Calculated properties

When Hf6ScInN2 [Amm2] is calculated with HSE06, the formation energy is -0.80 eV/atom. We ran r²SCAN on Hf3V2CN4 [P3m1] (remark: doubtful: it includes the strain energy of another functional's geometry) and found that its formation energy is -1.07 eV/atom. Experiment gives MgGa2 (phase not stated) a formation enthalpy of -34.2 kJ/mol (referred to solid Mg and solid Ga). When MgGa2 [P6/mmm] is calculated with r²SCAN, the formation energy is -0.09 eV/atom. When Sc4Ti2MgZnN2 [I4/mmm] is calculated with r²SCAN, the formation energy is -0.94 eV/atom. We ran AM05 on Ni3In2Bi [P6/mmm] and found that its formation energy is -0.11 eV/atom. When RbIn2 [Imma] is calculated with WC (remark: doubtful: it includes the strain energy of another functional's geometry), the formation energy is -0.14 eV/atom. When MgScTi2N [P4/mmm] is calculated with PBEsol, the formation energy is -0.80 eV/atom. We ran PBEsol on NaLaAuBi [F-43m] and found that its formation energy is -0.64 eV/atom. When MgLaNO [P4/mmm] is calculated with MACE-MPA-0 (machine-learned potential), the formation energy is -1.80 eV/atom. We ran SevenNet-l3i5+D3(BJ) (machine-learned potential) on BiSbNb2O8 [P-1] and found that its formation energy is -2.08 eV/atom. We ran MS-PBEl on Ba4GeP [P4/mmm] (remark: doubtful: it includes the strain energy of another functional's geometry) and found that its formation energy is -0.69 eV/atom. When Rb4HI3 [Pm-3m] is calculated with r²SCAN, the formation energy is -1.39 eV/atom. When CdSnPAs [I212121] is calculated with LDA, the formation energy is -0.06 eV/atom. When B4N2PAs [P3m1] is calculated with r²SCAN, the formation energy is -0.07 eV/atom. We ran r²SCAN on Sc4PtAg3 [P4/mmm] and found that its formation energy is -0.55 eV/atom. We ran r2SCAN+rVV10 on MoWOF8 [Cm] (remark: doubtful: the cells may be in different spin or electronic states, so their differences needn't come from the stated change) and found that its formation energy is -2.68 eV/atom. When Nb2W2C3 [R3m] is calculated with PBEsol, the formation energy is -0.31 eV/atom. When Ca2MoCuN2 [Pmmm] is calculated with PET-OMat-S (machine-learned potential), the formation energy is -0.30 eV/atom. When CaCdF4 [I41/amd] is calculated with RPA@r2SCAN, the formation energy is -3.27 eV/atom. When Pb2AlNbO6 [P4/mmm] is calculated with r2SCAN+rVV10, the formation energy is -2.41 eV/atom. When Nb2RuAg [P4/mmm] is calculated with HSE06, the formation energy is 0.09 eV/atom. When Lu2CuAu [Fm-3m] is calculated with PET-OMat-S (machine-learned potential), the formation energy is -0.60 eV/atom. We ran PET-OMAD-S (machine-learned potential) on CaAgI5Br [P1] and found that its formation energy is -0.81 eV/atom. When In3B2P3As2 [Imm2] is calculated with r²SCAN, the formation energy is 0.01 eV/atom.